Computed values

Calculations on InGa2P3 (I-4m2) (-3.6% uniaxial strain along [100], other dimensions held) with rev-vdW-DF2 yield a hole mass (harmonic mean over directions) of 0.172 m_e, an energy relative to the unstrained cell of 12.79 meV/atom and a uniaxial stress, positive in tension of -5.284 GPa.